Simulation summary

compound  case  theory  remark  result
bare Cu(111) slab  reaction Hf(NMe2)4 → C8H23HfN4* + H* (by C-H scission; Hf(NMe2)4 = tetrakis(dimethylamido)hafnium) at a full inhibitor layer of diethyl sulfide (bound by Et2S → C4H9S* + ½ H2; 2.7 per nm²), less one molecule per cell,, 1.48 nm² supercell  optB88-vdW//r2SCAN+rVV10  not checked against measurements  transition-state energy relative to the separated reactants 0.00 eV; surface reaction barrier starting from the adsorbed state 1.19 eV; reaction energy with the products still adsorbed, referenced to the separated reactants -0.48 eV
bare Pt(111) slab  reaction Hf(NMe2)4 → Hf(NMe2)3* + NMe2* (Hf(NMe2)4 = tetrakis(dimethylamido)hafnium) at a full inhibitor layer of 3-hexyne (bound by hexyne → C6H9* + ½ H2; 3.0 per nm²), less one molecule per cell,, 1.67 nm² supercell  optB88-vdW//r2SCAN+rVV10  not checked against measurements; an unconfirmed saddle  transition-state energy relative to the separated reactants 0.58 eV; surface reaction barrier starting from the adsorbed state 1.82 eV; increase in TS energy caused by the inhibitor, relative to the uninhibited surface, each at its best site 3.25 eV
bare Ru(0001) slab  reaction Hf(NEtMe)4 → C12H31HfN4* + H* (by C-H scission; Hf(NEtMe)4 = tetrakis(ethylmethylamido)hafnium) at a full inhibitor layer of butanethiol (bound by BuSH → C4H9S* + ½ H2; 5.7 per nm²), 1.57 nm² supercell  optB88-vdW//r2SCAN+rVV10  not checked against measurements; from a constrained structure, not a true saddle  transition-state energy relative to the separated reactants 5.15 eV; surface reaction barrier starting from the adsorbed state 6.06 eV; increase in TS energy caused by the inhibitor, relative to the uninhibited surface, each at its best site 7.77 eV
non-crystalline SiO2 with 4.1 surface OH groups per square nanometer  reaction O-H* + Hf(NMe2)4 → O-Hf(NMe2)3* + HNMe2 (Hf(NMe2)4 = tetrakis(dimethylamido)hafnium) at a full inhibitor layer of CF3COOH (bound by CF3COOH + OH* → C2O2F3* + H2O; 3.4 per nm²), less one molecule per cell,, 1.45 nm² supercell  HSE06-D3(BJ)//r2SCAN+rVV10  not checked against measurements; from a constrained structure, not a true saddle; one patch of a glass that a learned potential made; the slab has a lower form  transition-state energy relative to the separated reactants -0.04 eV; surface reaction barrier starting from the adsorbed state 0.64 eV
non-crystalline HfO2 with 6.7 surface OH groups per square nanometer  reaction O-H* + HfCp2Cl2 → O-Hf(C5H5)Cl2* + CpH (HfCp2Cl2 = dichlorobis(cyclopentadienyl)hafnium) at a full inhibitor layer of butanethiol (bound by BuSH + OH* → C4H9S* + H2O; 3.3 per nm²), 1.19 nm² supercell  ωB97M-V//r2SCAN+rVV10  not checked against measurements; a surface atom is drawn up, over an unknown barrier; from a constrained structure, not a true saddle; one patch of a glass that a learned potential made  transition-state energy relative to the separated reactants 1.51 eV; surface reaction barrier starting from the adsorbed state 2.48 eV; increase in TS energy caused by the inhibitor, relative to the uninhibited surface, each at its best site 2.17 eV
hydroxylated m-ZrO2(-111) with 4.5 × 10¹⁴ bridging OH/cm²  reaction Ru(tmm)(CO)3 → Ru(tmm)(CO)2* + CO (Ru(tmm)(CO)3 = tricarbonyl(trimethylenemethane)ruthenium) at a full inhibitor layer of bis(dimethylamino)dimethylsilane (bound by SiMe2(NMe2)2 + H* → SiC4H12N* + C2H7N; 2.3 per nm²), less one molecule per cell,, 1.33 nm² supercell  rev-vdW-DF2//r2SCAN+rVV10  not checked against measurements; an unconfirmed saddle  transition-state energy relative to the separated reactants 0.78 eV; surface reaction barrier starting from the adsorbed state 1.57 eV; increase in TS energy caused by the inhibitor, relative to the uninhibited surface, each at its best site -0.14 eV
amorphous Si3N4 with 4.3 NH2 and 4.3 NH per nm²  reaction [C11H19O2]* + Mo(CO)6 → [C11H19O2]Mo(CO)5* + CO at a full inhibitor layer of 2,2,6,6-tetramethyl-3,5-heptanedione (enol) (bound by Hthd + NH2* → C11H19O2* + NH3; 1.7 per nm²), less one molecule per cell,, 1.16 nm² cell  ωB97M-V//r2SCAN+rVV10  not checked against measurements; its edge-sharing tetrahedra may be unusually reactive; one patch of a glass that a learned potential made; the reference layer relaxed to a lower form; the slab has a lower form  transition-state energy relative to the separated reactants 0.98 eV; surface reaction barrier starting from the adsorbed state 1.72 eV; reaction energy with the products still adsorbed, referenced to the separated reactants 0.27 eV; overall energy change of reaction from isolated reactants to isolated products 0.59 eV
bare Mo(110)  reaction MoO2Cl2 → MoOCl2* + O* at a full inhibitor layer of pyrrole (bound by pyrrole → C4H4N* + ½ H2; 4.6 per nm²), 1.54 nm² cell  optB88-vdW//r2SCAN+rVV10  not checked against measurements; from a constrained structure, not a true saddle; the inhibitors move aside, over an unknown barrier; the top may be a constrained point on the way into the layer  transition-state energy relative to the separated reactants -0.42 eV; increase in TS energy caused by the inhibitor, relative to the uninhibited surface, each at its best site 4.21 eV
disordered RuO2 layer on Ru(0001), with 3.8 OH per nm² (a model of ruthenium's native oxide)  reaction [C6H6N]* + Ru(tmm)(CO)3 → [C6H6N]Ru(tmm)(CO)2* + CO (Ru(tmm)(CO)3 = tricarbonyl(trimethylenemethane)ruthenium) at a full inhibitor layer of aniline (bound by aniline + OH* → C6H6N* + H2O; 3.8 per nm²), less one molecule per cell,, 1.57 nm² cell  r2SCAN+rVV10  not checked against measurements; a spectator ligand has slipped on or left its metal; from a constrained structure, not a true saddle; one patch of a glass that a learned potential made; the true top may be higher  transition-state energy relative to the separated reactants 1.90 eV; surface reaction barrier starting from the adsorbed state 2.82 eV
bare W(110)  reaction Hf(NMe2)4 → Hf(NMe2)3* + NMe2* (Hf(NMe2)4 = tetrakis(dimethylamido)hafnium) at a full inhibitor layer of pyridine (bound by pyridine → C5H4N* + ½ H2; 4.7 per nm²), 1.48 nm² cell  optB88-vdW//r2SCAN+rVV10  not checked against measurements; a higher saddle may lie on the way; an unconfirmed saddle; the inhibitors move aside, over an unknown barrier  transition-state energy relative to the separated reactants 2.55 eV; surface reaction barrier starting from the adsorbed state 3.40 eV; increase in TS energy caused by the inhibitor, relative to the uninhibited surface, each at its best site 5.51 eV
amorphous Al2O3 with 7.2 OH per nm²  reaction MoF6 → MoF5* + F* at a full inhibitor layer of acetic acid (bound by AcOH + OH* → C2H3O2* + H2O; 5.4 per nm²), less one molecule per cell,, 1.11 nm² cell  HSE06-D3(BJ)//r2SCAN+rVV10  not checked against measurements; one patch of a glass that a learned potential made; the reference layer relaxed to a lower form; the slab has a lower form  transition-state energy relative to the separated reactants 1.13 eV; surface reaction barrier starting from the adsorbed state 1.67 eV; increase in TS energy caused by the inhibitor, relative to the uninhibited surface, each at its best site 3.00 eV
pristine (100) surface of TiN  reaction RuO4 → RuO3* + O* at a full inhibitor layer of pyridine (bound by pyridine → C5H4N* + ½ H2; 4.5 per nm²), 1.78 nm² supercell  r2SCAN+rVV10  not checked against measurements; from a constrained structure, not a true saddle; its electronic state is in doubt  transition-state energy relative to the separated reactants -4.55 eV; increase in TS energy caused by the inhibitor, relative to the uninhibited surface, each at its best site 2.44 eV
clean 2×1-reconstructed Si(001) surface with one P impurity just beneath the reaction site  reaction AsH3(g) → AsH2* + H* (dissociative adsorption) at the two atoms of one dimer (bare Si and bare Si), 2.36 nm² surface cell  HSE06-D3(BJ)//r2SCAN+rVV10  r2SCAN+rVV10 missed its lab check on barriers; a lower path may exist; its electronic state is in doubt  transition-state energy relative to the separated reactants -0.62 eV; reverse activation energy 2.11 eV
non-crystalline Ta2O5 with 4.7 surface OH groups per square nanometer  reaction O-H* + MoCl5 → O-MoCl4* + HCl at a full inhibitor layer of (dimethylamino)trimethylsilane (bound by SiMe3(NMe2) + H* → SiC3H9* + C2H7N; 3.9 per nm²), less one molecule per cell,, 1.27 nm² supercell  optB88-vdW//r2SCAN+rVV10  not checked against measurements; from a constrained structure, not a true saddle; one patch of a glass that a learned potential made; the slab has a lower form; the true top may be higher  transition-state energy relative to the separated reactants 0.60 eV; surface reaction barrier starting from the adsorbed state 1.28 eV; increase in TS energy caused by the inhibitor, relative to the uninhibited surface, each at its best site 2.71 eV
amorphous TiO2 with 4.1 OH per nm²  reaction MoCl5 → MoCl4* + Cl* at a full inhibitor layer of butanethiol (bound by BuSH + OH* → C4H9S* + H2O; 2.7 per nm²), less one molecule per cell,, 1.46 nm² cell  HSE06-D3(BJ)//r2SCAN+rVV10  not checked against measurements; from a constrained structure, not a true saddle; one patch of a glass that a learned potential made; the top may be a constrained point on the way into the layer  transition-state energy relative to the separated reactants -0.74 eV; increase in TS energy caused by the inhibitor, relative to the uninhibited surface, each at its best site 0.83 eV
OH-covered Cu2O(100) (5.6 bridging OH per nm²), a model for native Cu oxide  reaction O-H* + HfCl4 → O-HfCl3* + HCl at a full inhibitor layer of bis(dimethylamino)dimethylsilane (bound by SiMe2(NMe2)2 + H* → SiC4H12N* + C2H7N; 1.4 per nm²), 1.43 nm² supercell  HSE06-D3(BJ)//r2SCAN+rVV10  not checked against measurements  transition-state energy relative to the separated reactants -0.57 eV; surface reaction barrier starting from the adsorbed state 1.13 eV; increase in TS energy caused by the inhibitor, relative to the uninhibited surface, each at its best site 0.36 eV; reaction energy with the products still adsorbed, referenced to the separated reactants -0.72 eV; overall energy change of reaction from isolated reactants to isolated products -0.66 eV